DFT results

α-cristobalite SiO2(101) surface with 4.9 single silanol groups per nm², band of the bend of OH bonded to Hf and Ta (mixed with the Hf-O stretch of O bonded to Hf and Ta; the lower in wavenumber of 2 such; one mode per cell) at the reacting site after the step Ta-O-H* + HfCl4 → Ta-O-HfCl3* + HCl (earlier: TaCl5 binds at O-H and loses Cl as HCl, then H2O replaces the grafted group's Cl with OH, releasing HCl (four times)), simulation cell of 1.6 nm² by GGA-PBEsol (remark: not checked against measurements; the product may have lower forms; rough, from few k-points) → infrared intensity (per cell, summed over both in-plane directions) 230 km/mol